{"compound": "Na₂H₂OS", "space_group": "Pm", "method": "LDA", "average volume per atom [A^3/atom]": 12.9}
{"compound": "Pd2Ir2GeSi", "space_group": "P-6m2", "method": "PBEsol", "average volume per atom [A^3/atom]": 14.0}
{"compound": "InGa6AlN8", "space_group": "Cm", "system": "-1.5% uniaxial strain along [100]", "method": "GFN1-xTB (tight binding)", "average volume per atom [A^3/atom]": 13.3}
{"compound": "paraelectric hexagonal YGaO₃", "system": "at 3 GPa", "method": "PET-OMat-S+D3(BJ) (machine-learned potential)", "average volume per atom [A^3/atom]": 12.3}
{"compound": "ordered PdNiGe₀.₅Si₁.₅", "space_group": "Pm", "system": "+1.5% biaxial strain in the (001) plane", "method": "PET-OMat-S (machine-learned potential)", "average volume per atom [A^3/atom]": 14.2}
{"compound": "Sr₂PbMnO₆", "space_group": "P3̄m1", "method": "PBEsol", "remark": "not the ground state", "average volume per atom [A^3/atom]": 14.7}
{"compound": "NaBiNb₂O₆", "space_group": "P4mm", "method": "PBE", "average volume per atom [A^3/atom]": 13.4}
{"compound": "In₂AlP₂Sb", "space_group": "I4̄m2", "method": "PBE", "average volume per atom [A^3/atom]": 27.2}